DFT results

[r2SCAN meta-GGA] palladium platinum boride (PdPtB) (space group Pmn2_1), (1,1) superlattice: mean Pt–neighbor distance (3 nearest neighbors) = 2.101 Å